Cs5F4Cl in C2/m, No. 12
functional: rMS-RPBEl
average electron effective mass: 0.44 m₀

MgCdF4 in I41md
functional: r2SCAN+D4
average electron effective mass: 0.52 m₀

BaSb2O6 in Pbam
functional: DFT-PBEsol
average electron effective mass: 0.27 m₀

Y2Sc3AgSe8 in R3m, No. 160
functional: DFT-r2SCAN
average electron effective mass: 0.62 m₀